Computed values

When MgZnSSe (space group R3m) (-2.4% biaxial strain in the (10-10) plane) is calculated with DFT (r2SCAN), the mean atomic volume is 22.1 Å3/atom.